Computed values

| crystal | space group | theory | electron band mass [m_0] |
|---|---|---|---|
| C₄H₆CdClN₃O₃S | P1̄, triclinic | r2SCAN+rVV10 | 3.10 |
| C₁₈H₁₂N₂O₂ | P1̄, triclinic | r2SCAN+rVV10 | 8.40 |
| Cs₂MnBr₄Cl₂ | I4/mmm, tetragonal | r2SCAN+U+rVV10 | 1.50 |
| Ti₃TaO₈ | P1, triclinic | r2SCAN+U | 7.10 |
| BaPb₂Cl₆ | P3̄1m, trigonal | r2SCAN+rVV10 | 0.76 |
| Cs₅AsP₄Se₁₂ | P4₂/m, tetragonal | r2SCAN+rVV10 | 2.70 |
| AgNO₂ | Imm2, orthorhombic | r2SCAN+rVV10 | 1.90 |
| cubic double perovskite Sr₂CrSbO₆ | - | r2SCAN+U | 0.59 |
| MgSeO₄ | Cmce, orthorhombic | r²SCAN | 0.47 |
| ordered MoSe₁.₅S₀.₅ | P3m1, trigonal | r2SCAN+rVV10 | 0.75 |
| CaBi₂PdO₆ | R3, rhombohedral | r²SCAN | 1.20 |
| C₁₂H₉Br₂O₄P | Pc, monoclinic | r2SCAN+rVV10 | 8.00 |
| Sr₂ZnBiP | P2₁/m, monoclinic | r2SCAN+rVV10 | 0.64 |
| CaNiSi2O6 | C2/c | r2SCAN+U | 37.00 |
| In₂Mo₂O₇(SeO₃)₂·H₂O | C2/c, monoclinic | r²SCAN | 4.40 |
| Mg(VO)2(PO4)2 | C2 | r2SCAN+U | 7.30 |
| Ba2PaSb3 | C2/m | r2SCAN+rVV10 | 1.30 |
| Rh₂SeSBr₂ | Cm, monoclinic | r2SCAN+rVV10 | 0.50 |
| CeBiO₂Cl₂ | P4mm, tetragonal | r2SCAN+U | 0.34 |
| SrPbSn₂Se₄ | P2/m, monoclinic | r2SCAN+rVV10 | 0.15 |
| CsTl₂NbBr₈ | P2/m, monoclinic | r2SCAN+rVV10 | 2.20 |
| Na₃LiNiSeO₆ | C2, monoclinic | r2SCAN+U | 0.57 |
| FrGaH4 | P42/nmc | r²SCAN | 0.49 |
| VCl₃ | P1̄, triclinic | r2SCAN+U+rVV10 | 13.00 |
| SrIn₂Si₂O₈ | P2₁/c, monoclinic | r²SCAN | 0.48 |
| NaPb₂IO₆ | P2₁/c, monoclinic | r²SCAN | 2.00 |
| GeSbCl | P2/m, monoclinic | r2SCAN+rVV10 | 0.29 |
| K2O2 | Cmce | r²SCAN | 1.10 |
| Sr₂Cr₂O₇ | C2/m, monoclinic | r2SCAN+U | 6.20 |
| Ag₂VF₇ | C2/c, monoclinic | r²SCAN | 35.00 |
| CsCaP₃O₉ | Pnma, orthorhombic | r²SCAN | 0.56 |
| Rb₄Zr₃Te₁₆ | C2/c, monoclinic | r2SCAN+rVV10 | 1.30 |